binary-encounter-Bethe (BEB) theory on G0W0 levels//ωB97X-D3(BJ) predicts that gaseous InCl2(StBu) (name: (tert-butanethiolato)dichloroindium) (remark: not checked against measurements) has an electron energy at the peak of the ionization cross section of 70 eV. r²SCAN+rVV10 predicts that the band of the Ge-Si stretch of SiH2 bonded to Cl and Ge (one mode per cell) at the reacting site after the step SiH2Cl2(g) → SiH2Cl* + Cl* (at two bonded surface atoms (bare Ge and bare Ge)) on otherwise H-terminated Si(110) (1.3 nm² cell) (remark: the product may have lower forms) has a mean length of the stretching bonds of 2.393 Å and a Cartesian force constant between the bond's two atoms (along the bond) of 8.0 eV/Å². ωB97M-V/SMD//B3LYP-D4 gives Nb–N bond cleavage in NbO(OH)₂-NHNbO(OH)₂ (a cluster model of an oxidized niobium nitride surface) by OH⁻ in aqueous solution (3 further explicit waters, etchant at 1 mol/L, hydrolysis) (remark: this method missed its lab check; includes the metal's uptake of water; the metal may hold too few waters; forms with a further bridge, which can be much lower, were left out) an electronic energy of the transition state relative to the separated reactants (Nb-N breaks) of -184.3 kJ/mol and an electronic energy of the product complex relative to the separated reactants of -257.3 kJ/mol. CCSD(T) with measured sublimation enthalpies and rev-vdW-DF2's formation energy of the solid predicts that the overall reaction Mo(CO)₆(g) + 4 Si₂Cl₆(g) = MoSi₂(s) + 6 SiCl₄(g) + 6 CO(g) has a reaction enthalpy at 298 K of 0.17 eV.